[DFT (PBEsol)] Mn2PtAl3 [Pmmm], spins up-up-down-down: mean density of states in a window of roughly ±0.4 eV centred on EF = 0.602 states/eV per atom, largest atomic spin magnetic moment = 1.676 μ_B, energy relative to the solution from a ferromagnetic initial guess = -16.42 meV per Mn atom
[r²SCAN+SOC] Mg1 Mn1 Se2 [No. 123], at a pressure of 10 GPa (remark: not the ground state): mean density of states in a window of roughly ±0.4 eV centred on EF = 0.173 states/eV per atom, largest atomic spin magnetic moment = 4.308 μ_B, largest absolute orbital contribution to an atom's magnetic moment = 0.009 μ_B
[SOGGA] Cu1 Ga2 Rh4 Zn1 [No. 107]: mean density of states in a window of roughly ±0.4 eV centred on EF = 0.629 states/eV per atom
[hybrid DFT (HSE06)] Al9 Ni1 Ru2 Ti4 [No. 99], uniaxially strained by +3% along [001]: mean density of states in a window of roughly ±0.4 eV centred on EF = 0.489 states/eV per atom, elastic strain energy = 5.264 meV per atom, uniaxial normal stress (compression negative) = 3.877 GPa
[DFT (PBEsol)] As1 Mg6 Pd8 Sb1 [No. 10], (001)-plane biaxial strain: +1%: mean density of states in a window of roughly ±0.4 eV centred on EF = 0.347 states/eV per atom, elastic strain energy = 2.125 meV per atom, mean in-plane normal stress in the tension-positive convention = 2.137 GPa
[DFT (r2SCAN)] Cr3 Hf2 N6 Zr1 [No. 189], at the lattice parameters of Hf2ZrMo3N6 (remark: doubtful: the average over energy may be far from the value at the Fermi level itself, and can even change the other way): mean density of states in a window of roughly ±0.4 eV centred on EF = 0.716 states/eV per atom
[DFT-LDA] MgCu2O3 [Pmmn], +6.75% shear strain between [001] and [010]: mean density of states in a window of roughly ±0.4 eV centred on EF = 0.399 states/eV per atom, elastic strain energy = 5.984 meV per atom, τ = 2.947 GPa
[r²SCAN+SOC] Ag1 Ba6 In3 Zn2 [No. 71]: mean density of states in a window of roughly ±0.4 eV centred on EF = 0.783 states/eV per atom